Y₂SiTe (R3̄m) | r2SCAN+rVV10 | permittivity at 633 nm (ε1) 5.4 | permittivity at 633 nm (ε2) 11
Sc₂HfZrAs₄ (P2/m) | r2SCAN | band centre from the Fermi level (filled shells, As 4s) -11.72 eV | electrons per atom (filled shells, As 4p) 3.9 | band centre from the Fermi level (filled shells, As 4p) -3.72 eV
La₄Ti₅Te₃O₂₄ (P1) | r2SCAN | hole mass (at 20° from [101]) 4.1 m_e | hole mass (at 8° from [1−1−1]) 9.9 m_e | hole mass (at 21° from [110]) 26 m_e
Ti₂TaMo (Immm) | r2SCAN | wavelength (dip in reflectance) 410 nm | reflectance (dip in reflectance) 49 %
Ba₂Ti₆O₁₁N₂ (Cm) | r2SCAN | electron mass (along b) 0.83 m_e | electron mass (at 21° from the normal to the ab plane) 43 m_e
BaSn (Cmcm) | r2SCAN | interband ε2 (0.5 eV) 14 | interband ε2 (0.75 eV) 15 | interband ε2 (1 eV) 5.8 | interband ε2 (1.25 eV) 4.3 | interband ε2 (1.5 eV) 6.3 | interband ε2 (2 eV) 15
CsBBr₃ (Pnnm) | r2SCAN+rVV10 | electron density of states mass 1.1 m_e | effective density of conduction states at 300 K 2.9e+19 per cm³ | distance to the next conduction band 0.00 eV | hole mass 4.2 m_e | hole density of states mass 6.6 m_e | effective density of valence states at 300 K 4.3e+20 per cm³
silicon diselenide (SiSe₂) (P4̄m2) | r2SCAN+rVV10 shifted to the HSE06 gap | refractive index at long wavelengths 2.48 | electronic permittivity 6.16 | refractive index at 589 nm 2.64 | birefringence at long wavelengths 0.018 | birefringence at 589 nm 0.069 | onset of direct absorption at 1 per μm 2.36 eV
MnGaAlO₄ (Cmcm) | r2SCAN+U | magnetic moment 0.00 μB/atom
C₄H₁₀CoKN₂O₇ (P2/c) | r2SCAN+U+rVV10 | elastic constant (C11) 25.9 GPa | elastic constant (C12) 18.0 GPa | elastic constant (C13) 21.5 GPa | elastic constant (C22) 30.0 GPa | elastic constant (C23) 15.1 GPa | elastic constant (C33) 46.2 GPa
CaLa₂Ni₄In₂ (C2/m) | r2SCAN | formation energy -0.34 eV/atom
CaY₃Ag₄ (P4/mmm) | r2SCAN | interband ε2 (3 eV) 5.1 | interband ε2 (5 eV) 4.8